We ran PBE on nitratine (NaNO3) and found that its net magnetic moment μ is 0.00 Bohr magnetons per atom.